First-principles data

DFT (PBEsol) predicts that Cd₂In₃GaO₈ (space group R3̄m) has an electron effective mass of 0.16 m_e.

r2SCAN meta-GGA predicts that Sr₂CdO₃ (space group Imm2) has an electron effective mass of 0.34 m_e.

DFT-LDA gives CaBi₂S₄ (space group C2/m) an electron effective mass of 0.26 m_e.

DFT (PBEsol) gives Ba₃SeO₆ (space group R3̄) an electron effective mass of 0.61 m_e.

WC predicts that Sr₂AuN (space group R3m) has an electron effective mass of 0.16 m_e.

HISS predicts that AgMn2TlTe4 (space group I-42m) has an electron effective mass of 0.20 m_e.

r2SCAN meta-GGA predicts that BaSrAuP (space group F4̄3m) has an electron effective mass of 0.17 m_e.

TM predicts that KLiCdO₂ (space group P3m1) has an electron effective mass of 0.29 m_e.

DFT (PBEsol) gives BaAl₂PbO₆ (space group R3̄) an electron effective mass of 0.47 m_e.

optB86b-vdW predicts that CdZn₃SeS₂Te (space group Cm) (remark: doubtful: the gap is so narrow that the bands may be inverted) has an electron effective mass of 0.09 m_e.

r2SCAN meta-GGA predicts that GaAl4P2As3 (space group R3m) has an electron effective mass of 0.34 m_e.

r2SCAN+D4 predicts that Zn2Hg2Se2STe (space group Pm) (remark: doubtful: the gap is so narrow that the bands may be inverted) has an electron effective mass of 0.05 m_e.

r2SCAN meta-GGA predicts that ScGe₂NbO₈ (space group I4̄) (remark: doubtful) has an electron effective mass of 6.00 m_e.

OFR2 gives BaSbAsO₆ (space group P312) an electron effective mass of 0.43 m_e.

TPSS predicts that Cd₄Hg₂S₄TeSe (space group P1) has an electron effective mass of 0.06 m_e.

SCAN+rVV10 predicts that FrLuSe₂ (space group R3̄m) has an electron effective mass of 0.41 m_e.

BEEF-vdW predicts that LaYTl₂Te₄ (space group P2/m) (remark: doubtful) has an electron effective mass of 0.86 m_e.

DFT (PBEsol) gives N₂H₈AtCl (space group F4̄3m) an electron effective mass of 0.29 m_e.

mTASK predicts that Sr2CaSnTe3Se (space group Pm) has an electron effective mass of 0.33 m_e.

BLYP predicts that Sr₂ZnO₂Cl₂ (space group I4/mmm) has an electron effective mass of 0.35 m_e.

r2SCAN+rVV10 predicts that Cu2CrS4 (space group P-42m) has an electron effective mass of 2.17 m_e.

r2SCAN meta-GGA predicts that LuNbO₄ (space group Cmc2₁) has an electron effective mass of 1.50 m_e.

DFT (PBEsol) predicts that KCdGaTe3 (space group P1) (remark: doubtful: the gap is so narrow that the bands may be inverted) has an electron effective mass of 0.18 m_e.

r2SCAN+D3(BJ) predicts that SiCN₂ (space group Pmn2₁) has an electron effective mass of 0.59 m_e.

r2SCAN meta-GGA gives CdZn4STe4 (space group I-4) an electron effective mass of 0.12 m_e.

optB88-vdW predicts that CsLu₂F₇ (space group Cmmm) has an electron effective mass of 0.67 m_e.

r2SCAN meta-GGA gives Mg₄HgS₅ (space group R3m) an electron effective mass of 0.26 m_e.

r2SCAN meta-GGA predicts that SrCaNI (space group P3̄m1) has an electron effective mass of 0.70 m_e.

SG4 predicts that LiCuSe (space group F4̄3m) has an electron effective mass of 0.08 m_e.

DFT (PBEsol) gives GaAl₂As₂Sb (space group I4̄m2) an electron effective mass of 0.07 m_e.

DFT-LDA gives B₄PAsSb₂ (space group Amm2) an electron effective mass of 0.31 m_e.

DFT-LDA predicts that Ba₃OS₂ (space group P3̄m1) has an electron effective mass of 0.44 m_e.